DFT results

Calculations on monoclinic Ca-Mg-Ga compound CaMg₂Ga₄ in C2/c, #15 with r²SCAN yield an average Bader charge of Ca of 1.39 e, an average Bader charge of Mg of 1.48 e and an average Bader charge of Ga of -1.09 e.
With r²SCAN, we obtain for rhombohedral Na₃Y₃HfS₈ (sodium yttrium hafnium sulfide) in R-3m, #166 an average Bader charge of Na of 0.87 e, an average Bader charge of Y of 2.04 e, an average Bader charge of Hf of 2.29 e and an average Bader charge of S of -1.38 e.